Computed values

Task: estimate the HSE06 result for Ni₂As (#225).
Answer: softest optical mode frequency at q = 0 (negative if unstable) 195.8 cm-1

Q: What does r²SCAN+SOC give for Mg₃RhGa₂ (#71) (-2% uniaxial strain along [100])?
A: The density of states within about 0.2 eV of the Fermi energy is 0.442 states/eV per atom, the total energy per atom referenced to zero strain is 0.381 meV per atom and the σ_uniaxial (tensile > 0) is -0.329 GPa.